Simulation summary

formula; symmetry; case; theory; work function Φ [eV]
Co3Al4; Cm; (010) surface, 6.8 Å film; PBEsol; 4.15
D0c Pt3Al (101); -; 4.5 Å film; PBE; 5.28
Au2AgSn (001); Cmcm, No. 63; 7.4 Å film; optB88-vdW; 4.86
calcium diazenide (CaN2); -; (100)-oriented film, about 9 Å thick; PBE; 2.60